Computed values

At the DFT (r2SCAN) level, delafossite copper gallium oxide [No. 166] (temperature: 300) shows a r2SCAN-BTE phonon thermal conductivity at 300 K, maximised over all directions of 42.15 W/(m K), a direction-averaged phonon thermal conductivity of the isotopically pure crystal at 300 K from the Boltzmann transport equation with r2SCAN of 30.03 W/(m K), a 4ph scattering rate Γ_4ph normalised by the total rate for heat-carrying modes at 300 K (BTE with r2SCAN force constants) of 15.0 %, a phonon mean-free-path at a normalised accumulated thermal conductivity of 0.5 at 300 K (Peierls–Boltzmann equation, r²SCAN) of 121.6 nm, a κL along a at 300 K (BTE, r2SCAN) of 23.17 W/(m K) and a BTE-calculated b-direction phonon thermal conductivity κph at 300 K in r2SCAN of 23.17 W/(m K).
According to DFT (r2SCAN), magnesium beryllium silicide (MgBeSi) [No. 194] has a bulk elastic modulus of 74 GPa.
According to DFT (r2SCAN), the (110) surface of Sr2CaSbO6 [P21/c] has a surface energy σ of 0.81 J/m².
According to DFT (r2SCAN), gadolinium gold oxide (GdAu3O6) [No. 15] has an enthalpy of formation of -1.10 eV/atom.
According to DFT (r2SCAN), beryllium nickel telluride (Be5NiTe6) [No. 131] has a net spin moment of 0.00 μB/atom.
According to DFT (r2SCAN), HfZr7O12S4 [No. 4] has a r2SCAN-BTE phonon thermal conductivity at 300 K, maximised over all directions of 7.96 W/(m K).
At the r2SCAN+U level, copper niobate [No. 23] shows a net spin moment of 0.00 μB/atom.
At the DFT (r2SCAN) level, a (11-20) slab of PbLaY3Ge3O13 [No. 173] shows a surface energy σ of 1.18 J/m².
According to G0W0 from PBEsol, tungsten rhenium carbide (WRe3C2) [No. 187] (start: PBEsol) has a PBEsol+G0W0 quasiparticle lifetime of electrons 2 eV above the Fermi level of 11.7 fs, a PBEsol+G₀W₀ inelastic mean free path (IMFP) of 2 eV electrons of 7.2 nm, a G0W0/PBEsol hot-hole lifetime at 2 eV of 9.9 fs, a hole inelastic mean free path at 2 eV (G0W0 on top of PBEsol) of 2.9 nm and a PBEsol+G₀W₀ inelastic mean free path (IMFP) of 5 eV electrons of 0.9 nm.
According to AMSET without the carriers' screening of phonons (r2SCAN's bands fitted to HSE06's, with spin-orbit coupling), zinc-blende beryllium polonide (temperature: 600, bands: hse06, carriers: electrons, doping: 19) has an electron mobility at 600 K (AMSET) of 140 cm2/V·s, an AMSET electron mobility along the second-best axis at 600 K of 140 cm2/V·s, a ratio of POP to total scattering rate for electrons in the pristine crystal at T = 600 K of 74 %, a polar optical phonon scattering rate of electrons in the pure crystal at 600 K of 24.8 per ps, an electron mobility at n = 10¹⁹ cm⁻³ and 600 K (AMSET) of 81 cm2/V·s and an AMSET n-type conductivity at 600 K for n = 10¹⁹ cm⁻³ of 129 S/cm.
At the DFT (r2SCAN) level, titanium tin oxide (Ti6Sn2O) [No. 164] shows an enthalpy of formation of -0.94 eV/atom.
At the BSE on r2SCAN level, SiNOF5 [No. 1] shows an O K-edge linear dichroism of 15.33 Mb and a BSE core-exciton binding energy of the first O K-edge peak of 7.6 eV.
At the Boltzmann equation in PET-MAD, on a structure that the potential relaxed and DFT didn't level, MgTiTeO6 [No. 102] (temperature: 300) shows a mean LTC at 300 K (phonon Boltzmann equation, machine-learned force field) of 13.39 W/(m K), a κph at 300 K along the most thermally conductive direction, from the BTE using a machine learning potential (MLP) of 13.56 W/(m K), a Boltzmann-transport lattice thermal conductivity κl along the poorest-conducting direction at 300 K from a machine-learned force field of 13.31 W/(m K), a highest-to-lowest directional ratio of lattice thermal conductivity κl at 300 K obtained by solving the BTE with a machine learning potential (MLP) of 1.02, an isotropic average of κl at 300 K in the absence of isotopic disorder (MLFF-based Boltzmann transport calculation) of 13.60 W/(m K) and a phonon ⟨Γ/ω⟩ at 300 K (MLIP, BTE) of 1.36 %.
At the Boltzmann equation in r2SCAN level, cesium cadmium gallium sulfide (Cs3CdGaS4) [No. 19] (temperature: 300) shows a BTE-calculated mean phonon thermal conductivity κph at 300 K using the r²SCAN functional of 0.33 W/(m K), a minimum over directions of the lattice thermal conductivity κl at 300 K from r2SCAN Boltzmann transport of 0.24 W/(m K), a κL anisotropy (max/min) at 300 K from the r²SCAN phonon BTE of 2.00, an average frequency-normalised phonon broadening at 300 K at the r2SCAN level of 6.2 % and an off-diagonal share of κ_lat at 300 K with the r2SCAN meta-GGA of 47 %.
At the DFT (r2SCAN) level, a (011) slab of Zr5Mo intermetallic [No. 12] shows a work function of 3.23 eV.
According to DFT-PBEsol, barium rhenium oxide (Ba2Re2O9) [No. 19] has a mean atomic volume of 14.3 A^3/atom.